DFT results

compound  symmetry  system  functional  result
ZnPb4SeTe4  Imm2  on the lattice of ZnHg4SeTe4  DFT-PBEsol  density of states within about 0.2 eV of the Fermi energy 0.206 states/eV per atom
RhCo3  Imm2  -  MS-B86bl  density of states within about 0.2 eV of the Fermi energy 0.880 states/eV per atom; average vF 3.307 10⁵ m/s; spin polarization around the Fermi energy -46.09 %; max. atomic spin moment ms 1.875 μ_B
Hf5Zn  P4/mmm  -  MS-PBEl  density of states within about 0.2 eV of the Fermi energy 1.145 states/eV per atom
Ti2Rh4Ni2B  No. 139  -  DFT (LDA)  density of states within about 0.2 eV of the Fermi energy 0.640 states/eV per atom
Pd5Zn3  No. 65  biaxial ε∥ = +3%, (010) plane  LAK  density of states within about 0.2 eV of the Fermi energy 0.315 states/eV per atom
TiCoAg  No. 107  under 7.5 GPa  AM05  density of states within about 0.2 eV of the Fermi energy 0.630 states/eV per atom; average vF 2.607 10⁵ m/s
6R-TaS2  -  +2.4% shear deformation between [11-20] and [0001]  rev-vdW-DF2  density of states within about 0.2 eV of the Fermi energy 0.577 states/eV per atom; strain energy per atom 0.590 meV atom⁻¹; σ_shear 0.421 GPa
LaPt4CuGa2  C2/m  -  DFT-r2SCAN  density of states within about 0.2 eV of the Fermi energy 0.391 states/eV per atom